Calculations on C6H20FeN14O8 (space group P-1) with r²SCAN+rVV10 yield a site-projected magnetic moment of Fe of 3.51 μ_B.

With r2SCAN meta-GGA, we obtain for BaZnZr2N4 (space group Cmcm) an effective electron mass in the a direction of 0.29 m_0, an electron effective mass along b of 0.72 m_0 and an effective electron mass in the c direction of 1.1 m_0.

With r2SCAN meta-GGA, we obtain for Zr2NiCu3Al2 (space group P3m1) a mean Bader charge on zirconium atoms of 1.57 e, a mean Bader charge on nickel atoms of -1.73 e, a mean Bader charge on copper atoms of -1.34 e and a mean Bader charge on aluminum atoms of 1.31 e.

Calculations on Sr2Rh5Cu12 (space group R-3m) with r2SCAN meta-GGA yield a net magnetization of 0.04 μB/atom.

Calculations on Zr3Ni2PtAl3 (space group P-62m) with r2SCAN meta-GGA yield an electron occupation of the 3p subshell per aluminum atom of 2.4 and a centroid of the occupied Al 3p PDOS (EF = 0) of -2.95 eV.

With r2SCAN meta-GGA, we obtain for Rb3Ag2HP4O14 (space group P-1) a mean Bader charge on rubidium atoms of 0.90 e, a mean Bader charge on silver atoms of 1.11 e, a mean Bader charge on hydrogen atoms of 0.67 e, a mean Bader charge on phosphorus atoms of 3.85 e and a mean Bader charge on oxygen atoms of -1.50 e.

Calculations on PdAuSn6 (space group C2/m) with r2SCAN meta-GGA yield an average Bader volume of Pd of 22.4 Å^3, an average Bader volume of Au of 26.8 Å^3 and an average Bader volume of Sn of 27.6 Å^3.

With r2SCAN meta-GGA, we obtain for Pt5Sb2 (space group C2/c) a Vzz at the Sb nucleus of -7.62 ×10²¹ V/m², a quadrupole asymmetry parameter for antimony of 0.26, a magnitude of CQ(Sb) of 100 MHz and a highest pure quadrupole resonance frequency of antimony of 29.6 MHz.